Calculated properties

Compound & Functional & Minimum Cu–Cu separation [Å] \\
\hline
Σ5 (430)/(100)[001] asymmetric tilt grain boundary in fcc Cu & DFT (r2SCAN) & 2.32 \\